Simulation summary

We ran PET-OMat-S (machine-learned potential) on Pb2TiBiSe6 [R-3] and found that its Hill shear modulus is 12.99 GPa, its Hill-averaged Young's modulus is 34.80 GPa, its elastic constant C11 is 51.90 GPa, its elastic constant C12 is 24.65 GPa, its elastic constant C13 is 32.21 GPa and its elastic constant C33 is 43.89 GPa.
We ran MACE-MPA-0 (machine-learned potential) on MgTiO3 (magnesium titanium trioxide) [R32] (R32 ordered phase, 12% dissimilar pairs) and found that its Hill shear modulus is 38.90 GPa, its Hill-averaged Young's modulus is 103.5 GPa, its maximum phonon frequency at Γ (simulation cell) is 699.5 1/cm, its total energy with respect to the R-3 configuration with 25% unlike-atom pairs is 174.8 meV atom⁻¹, its isotropic Poisson ratio (VRH) is 0.330 and its isotropic aggregate VP is 6.553 km/s. In experiments on MgTiO3 (ilmenite structure, R-3), the longitudinal speed of sound is 8.38 km/s (polycrystal).